Computed values

At the r²SCAN level, Ti4NiZn5 (#123) (remark: metallic, and in good metals electrons carry most of the heat) shows a Pugh's ratio B/G of 1.97, a longitudinal wave velocity of 5.59 km s⁻¹, a transverse sound velocity of 3.08 km s⁻¹, a mean acoustic wave velocity of 3.43 km s⁻¹, a characteristic Debye temperature Θ of 418 K and a lower limit of lattice thermal conductivity of 1.1 W m-1 K-1. At the r²SCAN level, La4Ga3Si (#25) (remark: metallic, and in good metals electrons carry most of the heat) shows a Pugh's ratio B/G of 1.68, a longitudinal wave velocity of 3.99 km s⁻¹, a transverse sound velocity of 2.30 km s⁻¹, a mean acoustic wave velocity of 2.55 km s⁻¹, a characteristic Debye temperature Θ of 252 K and a lower limit of lattice thermal conductivity of 0.52 W m-1 K-1. At the r²SCAN level, SrZnPdF6 (#149) shows a Pugh's ratio B/G of 3.25, a longitudinal wave velocity of 4.68 km s⁻¹, a transverse sound velocity of 2.19 km s⁻¹, a mean acoustic wave velocity of 2.46 km s⁻¹, a characteristic Debye temperature Θ of 297 K and a lower limit of lattice thermal conductivity of 0.83 W m-1 K-1. At the r²SCAN level, Y2RhPtSi4 (#38) (remark: metallic, and in good metals electrons carry most of the heat) shows a Pugh's ratio B/G of 2.57, a longitudinal wave velocity of 5.48 km s⁻¹, a transverse sound velocity of 2.77 km s⁻¹, a mean acoustic wave velocity of 3.11 km s⁻¹, a characteristic Debye temperature Θ of 354 K and a lower limit of lattice thermal conductivity of 0.90 W m-1 K-1. At the r2SCAN+rVV10 level, TlSe-type thallium monosulfide shows a Pugh's ratio B/G of 2.22, a longitudinal wave velocity of 2.66 km s⁻¹, a transverse sound velocity of 1.41 km s⁻¹, a mean acoustic wave velocity of 1.58 km s⁻¹, a characteristic Debye temperature Θ of 159 K and a lower limit of lattice thermal conductivity of 0.35 W m-1 K-1. At the r2SCAN+U level, Ba3Ti4O9 (C2) shows a Pugh's ratio B/G of 2.18, a longitudinal wave velocity of 6.10 km s⁻¹, a transverse sound velocity of 3.26 km s⁻¹, a mean acoustic wave velocity of 3.64 km s⁻¹, a characteristic Debye temperature Θ of 455 K and a lower limit of lattice thermal conductivity of 1.2 W m-1 K-1. At the r²SCAN level, Sc2Cu2Sn (#127) (remark: metallic, and in good metals electrons carry most of the heat) shows a Pugh's ratio B/G of 1.78, a longitudinal wave velocity of 5.21 km s⁻¹, a transverse sound velocity of 2.95 km s⁻¹, a mean acoustic wave velocity of 3.28 km s⁻¹, a characteristic Debye temperature Θ of 374 K and a lower limit of lattice thermal conductivity of 0.91 W m-1 K-1. At the r²SCAN level, PrAlO3 (praseodymium aluminate) (#167) shows a Pugh's ratio B/G of 1.65, a longitudinal wave velocity of 7.47 km s⁻¹, a transverse sound velocity of 4.32 km s⁻¹, a mean acoustic wave velocity of 4.80 km s⁻¹, a characteristic Debye temperature Θ of 647 K and a lower limit of lattice thermal conductivity of 1.8 W m-1 K-1. At the r2SCAN+rVV10 level, CrSeS (#187) shows a Pugh's ratio B/G of 1.77, a longitudinal wave velocity of 3.80 km s⁻¹, a transverse sound velocity of 2.16 km s⁻¹, a mean acoustic wave velocity of 2.40 km s⁻¹, a characteristic Debye temperature Θ of 270 K and a lower limit of lattice thermal conductivity of 0.64 W m-1 K-1. According to r²SCAN, BaPd2F11 (#140) has a Pugh's ratio B/G of 2.81, a longitudinal wave velocity of 3.86 km s⁻¹, a transverse sound velocity of 1.89 km s⁻¹, a mean acoustic wave velocity of 2.13 km s⁻¹, a characteristic Debye temperature Θ of 249 K and a lower limit of lattice thermal conductivity of 0.65 W m-1 K-1. According to r²SCAN, Mg2TiIn4 (#139) (remark: metallic, and in good metals electrons carry most of the heat) has a Pugh's ratio B/G of 1.72, a longitudinal wave velocity of 4.34 km s⁻¹, a transverse sound velocity of 2.48 km s⁻¹, a mean acoustic wave velocity of 2.76 km s⁻¹, a characteristic Debye temperature Θ of 290 K and a lower limit of lattice thermal conductivity of 0.65 W m-1 K-1. At the r²SCAN level, PdGaAl4 (#141) (remark: metallic, and in good metals electrons carry most of the heat) shows a Pugh's ratio B/G of 1.91, a longitudinal wave velocity of 6.15 km s⁻¹, a transverse sound velocity of 3.42 km s⁻¹, a mean acoustic wave velocity of 3.81 km s⁻¹, a characteristic Debye temperature Θ of 436 K and a lower limit of lattice thermal conductivity of 1.1 W m-1 K-1. At the r²SCAN level, Y2PdS (Cmcm) (remark: metallic, and in good metals electrons carry most of the heat) shows a Pugh's ratio B/G of 2.11, a longitudinal wave velocity of 5.02 km s⁻¹, a transverse sound velocity of 2.71 km s⁻¹, a mean acoustic wave velocity of 3.02 km s⁻¹, a characteristic Debye temperature Θ of 321 K and a lower limit of lattice thermal conductivity of 0.74 W m-1 K-1. According to r2SCAN+rVV10, ZnSb2Te (R3m) has a Pugh's ratio B/G of 1.84, a longitudinal wave velocity of 3.22 km s⁻¹, a transverse sound velocity of 1.81 km s⁻¹, a mean acoustic wave velocity of 2.02 km s⁻¹, a characteristic Debye temperature Θ of 191 K and a lower limit of lattice thermal conductivity of 0.39 W m-1 K-1. According to r²SCAN, LaSc5Ag4 (#123) (remark: metallic, and in good metals electrons carry most of the heat) has a Pugh's ratio B/G of 2.07, a longitudinal wave velocity of 4.25 km s⁻¹, a transverse sound velocity of 2.30 km s⁻¹, a mean acoustic wave velocity of 2.57 km s⁻¹, a characteristic Debye temperature Θ of 273 K and a lower limit of lattice thermal conductivity of 0.63 W m-1 K-1. At the r²SCAN level, NbMoAl6 (P4/mmm) (remark: metallic, and in good metals electrons carry most of the heat) shows a Pugh's ratio B/G of 1.29, a longitudinal wave velocity of 7.80 km s⁻¹, a transverse sound velocity of 4.81 km s⁻¹, a mean acoustic wave velocity of 5.31 km s⁻¹, a characteristic Debye temperature Θ of 636 K and a lower limit of lattice thermal conductivity of 1.6 W m-1 K-1.